Crystal  System  Functional  Remark  Lower-bound estimate of the decadic logarithm of the uptake-rate ratio of TiN(100) to SiO2 at 150 °C  Lower-bound estimate of the decadic logarithm of the uptake-rate ratio of TiN(100) to SiO2 at 250 °C  Lower-bound estimate of the decadic logarithm of the uptake-rate ratio of TiN(100) to SiO2 at 350 °C  Upper estimate of the log10 relative uptake rate, TiN (100) versus SiO2, at 150 °C  Upper estimate of the log10 relative uptake rate, TiN (100) versus SiO2, at 250 °C  Upper estimate of the log10 relative uptake rate, TiN (100) versus SiO2, at 350 °C
clean TiN(100) versus amorphous SiO2 with a surface OH density of 4.1 per nm²  initial uptake of (cyclopentadienyl)indium with no inhibitor, precursor at 10 Pa  transition-state theory on rev-vdW-DF2//r2SCAN+rVV10 (no better than guessing on published processes)  this method missed its lab check on sticking probabilities; first steps on ideal surfaces, not a film's selectivity; one patch of a glass that a learned potential made; the limits are for a further step that takes 1 s or no time; the reference surface relaxed to a lower form; the slab has a lower form; this approach missed its lab check on selectivity; uptake on TiN(100) may be too low  -2.3  -4.4  -5.8  1.1  0.8  0.5